SrOs2O6 (P63/mcm)
functional: r²SCAN
remark: doubtful: two programs disagree under PBEsol
⟨d_NN⟩ (Os site, 6-fold coordination): 1.955 angstrom

OsBi6O12 (R-3)
functional: r²SCAN
remark: doubtful: two programs disagree under PBEsol
⟨d_NN⟩ (Os site, 6-fold coordination): 1.942 angstrom

BaOsGeO₆ (P312)
functional: r²SCAN
remark: doubtful
⟨d_NN⟩ (Os site, 6-fold coordination): 1.921 angstrom